[DFT (r2SCAN)] regular Si-O bond adjacent to the HfSiO4/Si(001) interface, 0.1 Å into the Si from interface 1, the upper (001) face of Si against HfSiO4, total charge 0, reaction: among the atoms of Si-O + H2O, a step that breaks O-H and forms Si-O and O-H (remark: one path at one site in one model; a more direct path may be much lower; only H's modes are counted; not checked against measurements): ΔZPE of the forward barrier for H = -0.027 eV, ΔZPE of the forward barrier for D = -0.019 eV, zero-point energy correction to the reverse barrier for hydrogen = -0.023 eV, zero-point energy correction to the reverse barrier for deuterium = -0.016 eV, change in reaction energy due to zero-point energy, for hydrogen = -0.004 eV, difference in zero-point energy between products and reactants, with deuterium = -0.003 eV
[rev-vdW-DF2] BH2 adsorbed on Mo(321) with a precoverage of 3.6 N(CH3)2 nm⁻², 1.11 nm² cell (remark: the layer rearranges into a higher form than its reference, and a lower one may exist): total net Bader charge summed over the adsorbate atoms = -0.82 e, change in surface work function after adsorption = 0.01 eV, maximum harmonic vibrational wavenumber of the adsorbate = 1936 1/cm
[DFT (r2SCAN)] silicon (space group Fd-3m) substitutionally doped with oxygen to 7.7×10²⁰ atoms/cm³ (1.56 atomic percent), periodic array of neutral dopants, at the undoped r2SCAN lattice, site symmetry mm2: direction-averaged linear strain of the lattice at zero stress = -0.270 %, Δa/a per unit doping concentration = -3.48 Å3
[PBEsol on HSE06 geometries] monoclinic HfO2 in P21/c, Sr on Hf's site next to interstitial Li, charge 0, spin 1/2, about C1 symmetry, nucleus: Hf with 7 O at 2.02 to 2.70 Å and 1 Li at 2.57 Å, 2.7 Å from the atom with the most spin (remark: this charge is never the stable one): spin-up minus spin-down electron count in the atom's Voronoi cell = -0.009 electrons
[rev-vdW-DF2] bare α-Al2O3(0001), band of the antisymmetric N-C stretch of CH3 bonded to N (the lower in wavenumber of 2 such; one mode per cell) at the reacting site after the step SiMe2(NMe2)2 → SiMe2(NMe2)* + NMe2*, 1.4 nm² cell (remark: other bonds also changed, which the equation doesn't show; the product may have lower forms): average bond length for the stretching mode = 1.496 Å
[rev-vdW-DF2] (101) surface of α-cristobalite SiO2 with 4.9 Q³ silanols/nm², band of the antisymmetric deformation of CH3 bonded to Si (4 modes per cell) at the reacting site after the step O-H* + SiMe3(OEt) → O-SiMe2(OEt)* + CH4, 1.6 nm² cell (remark: not checked against measurements; the product may have lower forms): infrared band strength per cell for out-of-plane polarisation = 6.0 km/mol
[r2SCAN+rVV10] pristine Ir(111) slab, band of the Ir-F stretch of F bonded to Ir and Mo (2 modes per cell) at the reacting site after the step MoF6 → MoF5* + F*, 1.0 nm² cell (remark: such values missed their lab check in r2SCAN+rVV10; the product may have lower forms): minimum harmonic wavenumber among the band's modes = 412 1/cm, upper end of the band's harmonic frequency range = 427 1/cm
[transition-state theory on HSE06-D3(BJ)//r2SCAN+rVV10 with a CCSD(T) cluster correction] H:Si(100)-2×1 with both atoms of every dimer singly terminated, reaction Si-H* + AlCl3 → Si-Cl* + AlHCl2 (ligand's swap with surface hydrogen), 1.18 nm² cell (remark: not checked against measurements; the products lie above the transition state): common logarithm of the rate coefficient in s⁻¹ for reaction from the adsorbed state at T = 300 °C = 4.0, common logarithm of the rate coefficient in s⁻¹ for reaction from the adsorbed state at T = 400 °C = 5.2
[RPBE//rev-vdW-DF2] O3 adsorbed on Ru(0001) precovered with 1.3 cod per nm², 1.59 nm² cell, cod: 1,5-cyclooctadiene (remark: the same calculation in rev-vdW-DF2 missed its lab check on clean surfaces; includes a transfer of charge that depends on the cell, and is probably overstated; an adsorbed state may be short-lived; only a state on top of the layer, and a chemisorbed one may have been missed; it may split as it lands): adsorption energy, with more negative values meaning stronger binding = -0.60 eV
[RPBE//rev-vdW-DF2] the reaction Cu(dmap)2* → Cu(dmap)* + dmap* on Al-terminated θ-CuAl2(001) precovered with 16.4 H per nm², 1.83 nm² cell, dmap: 1-dimethylamino-2-propoxide (remark: the surface itself rearranges; the layer rearranges into a higher form than its reference, and a lower one may exist; may include a further rebuilding of the surface; the top lies below the separated reactants or products): E_TS relative to the gas-phase reactant = -0.85 eV
[DD-PBE0 on HSE06 geometries] HfZrO4 in Pc, La–La defect pair (La_Zr–La_Hf), polar orthorhombic phase, Hf and Zr in alternate (001) planes, charge -1, spin 1/2, about C1 symmetry, nucleus: Hf with 7 O at 2.11 to 2.15 Å, 2.14 Å from the atom with the most spin (remark: this charge is never the stable one; the defect's images may have set the spin's place; the isotropic part lacks core polarization): ¹⁷⁷Hf isotropic hyperfine parameter a_iso = -14.9 MHz, dipolar ¹⁷⁷Hf hyperfine coupling constant T (A∥ = a_iso + 2T) = -0.45 MHz
[hybrid DFT (HSE06)] luzonite Ga3AlAs4 in P-43m, Er on Ga's site, an ordered alloy, with the pure elements as reservoirs (remark: the guest's 4f shell is frozen; not checked against measurements): formation energy for E_F in the middle of the band gap = -0.37 eV, stable charge state q at midgap E_F = 0.00 e, defect formation energy at the valence band maximum (q = 0) = -0.37 eV
[DFT (r2SCAN)] RhAl in Pm-3m, W dissolved, rich limits set by the pure elements or spontaneous vacancies, ignoring other compounds (remark: this method missed its lab check): activation energy for Rh-vacancy-mediated diffusion at equilibrium under Rh-rich conditions, referenced to the most stable site = 6.70 eV, Q (V_Al mechanism, equilibrium, Rh-rich, from the most stable site) = 3.23 eV, Q (V_Rh mechanism, equilibrium, Al-rich, from the most stable site) = 3.79 eV, activation energy for Al-vacancy-mediated diffusion at equilibrium under Al-rich conditions, referenced to the most stable site = 7.45 eV
[PBEsol on r2SCAN+rVV10 geometries] a shorted capacitor of polar (Pca21) Hf0.5Zr0.5O2 (001) between Ta-ended TaN(111) electrodes, 8 cation planes thick, ordered alloy, rock-salt TaN strained to fit the film, abrupt single-domain model, polarization counted from cubic fluorite, with 1/2 H added for each outermost cation at its top interface, at the bottom electrode (remark: the same calculation in r2SCAN+rVV10 missed its lab check; an electrode reconstructed; includes any change in the interface's bonding): change in the interfacial barrier E_C − E_F on ferroelectric switching (P away from minus toward the electrode) = -0.74 eV
[DD-PBE0 on HSE06 geometries] monoclinic ZrO2 in P21/c, Zr-site Ag, charge -2, spin 1/2, about C1 symmetry, nucleus: O with 2 Zr at 1.99 to 2.08 Å and 1 Ag at 2.07 Å, 2.07 Å from the atom with the most spin: a_iso(¹⁷O) = -58.7 MHz, axial component of the ¹⁷O hyperfine tensor, (A∥ − A_iso)/2 = -21.4 MHz, nuclear quadrupole coupling constant of ¹⁷O = -2.96 MHz, spin-up minus spin-down electron count in the atom's Voronoi cell = 0.130 electrons
[DFT (r2SCAN)] wurtzite BeO with 41.7% Mg on the cation sublattice, stress-free, one quasi-random Be28Mg20O48 cell, uniform polarization reversal through the layered hexagonal structure (remark: the same calculation in r2SCAN+rVV10 missed its lab check; real films switch at far lower fields): intrinsic coercive field from the maximum slope of the switching path, forward = 32.3 MV/cm, E_c (intrinsic, max. path slope, backward) = 38.7 MV/cm